MgZn3Se4 (Pm) was studied in HSEsol, where its computed band gap equals 2.45 eV. When SiO2 (quartz, P3121) is measured, the band gap is 9.0 eV (approximate). monoclinic SiO2 (silica) (P21, no. 4) was studied in DFT-LDA, where its computed band gap equals 5.84 eV. orthorhombic Sc2S2Te (Immm, no. 71) (+3% biaxial (001) strain at constant perpendicular cell length) was studied in GLLB-SC, where its computed band gap equals 2.25 eV. hexagonal CaPdO3 (P63/mmc, no. 194) (at 12 GPa) was studied in DD-r2SCANH, where its computed band gap equals 3.15 eV. tetragonal MoCu2Al (P4/mmm, no. 123) was studied in HSE06 hybrid DFT, where its computed band gap equals 0.00 eV. Within DFT-LDA, trigonal CsScMnI6 (P312, no. 149) ((0001)-plane biaxial strain: +3%) is found to have a computed band gap of 1.57 eV. orthorhombic TaNbO5 (Immm, no. 71) was studied in HSE06 hybrid DFT, where its computed band gap equals 3.20 eV. trigonal SnGeTe3 (P-31m, no. 162) was studied in optB88-vdW, where its computed band gap equals 0.00 eV. As measured, PbO (tetragonal, P4/nmm) has a band gap of 1.9 eV (indirect). hexagonal PbO (lead(II) oxide) (P63mc, no. 186) was studied in HSE06 hybrid DFT, where its computed band gap equals 2.32 eV. Within DFT (PBEsol), Na2CuSbS4 (Fmm2) (remark: doubtful: it relaxed to a cell whose proportions differ from the given one's by over 8%) is found to have a computed band gap of 0.58 eV. Within rSCAN, tetragonal Mg4Ni3In (P4/mmm, no. 123) is found to have a computed band gap of 0.00 eV. orthorhombic AuInS2 (Pna21, no. 33) was studied in DFT-LDA, where its computed band gap equals 1.63 eV. Within r2SCAN0, cubic SiCl4 (silicon tetrachloride) (I-43m, no. 217) (at 1.5 GPa) is found to have a computed band gap of 8.30 eV. rhombohedral CoRh3P4S4 (R3, no. 146) was studied in DFT-LDA, where its computed band gap equals 1.09 eV. Within HSE06 hybrid DFT, Ba3Ta2CrO9 (P-3m1) (-2% uniaxial strain along [0001]) is found to have a computed band gap of 0.00 eV. Within TASK, orthorhombic beryllium silicon nitride (Pna21, no. 33) ((001)-plane biaxial strain: -1.5%) is found to have a computed band gap of 6.41 eV. Within HSE06+D3, orthorhombic HRhS2 (Pmn21, no. 31) ((010)-plane biaxial strain: -1.6%) is found to have a computed band gap of 1.49 eV. triclinic Pd10SeS7 (P1, no. 1) (uniaxial strain ∥ [010]: +1%) was studied in HSE06 hybrid DFT, where its computed band gap equals 0.00 eV. Within DFT (PBEsol), Cu5Zn4In (P4/mmm) is found to have a computed band gap of 0.00 eV. rhombohedral Y3Ga2Al2N7 (R3m, no. 160) (in the unit cell of Sc3Ga2Al2N7) was studied in r2SCAN meta-GGA, where its computed band gap equals 0.48 eV. orthorhombic Sr2ZnPSb (Cmc21, no. 36) (at 4 GPa) was studied in HSE12, where its computed band gap equals 0.98 eV. Within M11-L, trigonal TiCo2NiSi5 (P3m1, no. 156) (uniaxial strain ∥ [11-20]: +1.6%) is found to have a computed band gap of 0.00 eV. monoclinic Cu2GaAlTe2Se2 (C2, no. 5) was studied in r2SCAN meta-GGA, where its computed band gap equals 0.86 eV. Within vdW-DF-C09, trigonal AgCu2LaBi2 (P-3m1, no. 164) is found to have a computed band gap of 0.00 eV. Within r2SCAN+D4, monoclinic C2H2N6O4 (P21/c, no. 14) (at 1.5 GPa) is found to have a computed band gap of 3.38 eV. tetragonal UCuBi2 (P4/nmm, no. 129) was studied in HSE06 hybrid DFT (remark: not the ground state), where its computed band gap equals 0.00 eV. Within DSH, tetragonal Cs2InH5 (P4/mmm, no. 123) (uniaxial strain ∥ [110]: +2%) is found to have a computed band gap of 3.75 eV. Within HISS+SOC, ReNi4 (I4/m) is found to have a computed band gap of 0.00 eV. SrHOCl (P63mc) was studied in ωB97X, where its computed band gap equals 11.15 eV. orthorhombic CuC2N3 (copper(I) dicyanamide) (Pnma, no. 62) was studied in r2SCAN meta-GGA, where its computed band gap equals 2.92 eV. hexagonal MnNi5 (P-62m, no. 189) (-2.25% biaxial (0001) strain at constant perpendicular cell length) was studied in HSE12s, where its computed band gap equals 0.00 eV. Within B1WC, triclinic C36H30N4 (P-1, no. 2) (at 2 GPa) is found to have a computed band gap of 1.40 eV.